Q: What does r2SCAN meta-GGA give for CsCl-type TiBe (partner: Cu(001), face: (1 1 0))?
A: The work of adhesion to Cu(001) by r2SCAN is 3.87 J/m².